crystal	symmetry	functional	mean plasma frequency [eV]
orthorhombic Al4DyNi	Cmcm	r2SCAN, from the Fermi surface	4.40
rhombohedral NbS2	R-3m	r2SCAN, from the Fermi surface	4.42